First-principles data

According to PBEsol, the neutral point defect V(Zn) in Mn1 Zn1 in Pm-3m, No. 221 (supercell size: 32 atoms, chemical potential limit: Zn-rich) has a formation energy of 1.79 eV. According to PBE, the point defect In(Al) in Al1 Ga3 O6 in R3, No. 146 (1 out of 4) (remark: doubtful) has a substitution energy of 4.28 eV.